First-principles data

DFT (r2SCAN) gives Co4 Pd1 in Immm, #71 a density of 9.650 g/cm³, a mean distance to the nearest neighbour of 2.457 Å, a lattice constant a of 2.621 Å, a lattice constant b of 3.426 Å, a lattice constant c of 13.11 Å and a mean distance from the Pd site to its 12 nearest neighbours of 2.624 Å.
DFT (r2SCAN) gives NaH2N in Pmmn a density of 1.719 g/cm³, a mean distance to the nearest neighbour of 1.367 Å, a lattice constant a of 3.339 Å, a lattice constant b of 3.929 Å, a lattice constant c of 5.745 Å and a mean distance from Na to its 11 nearest neighbours of 2.567 Å. Experiment gives NaH2N (orthorhombic, Fddd) a density of 1.39 g/cm³.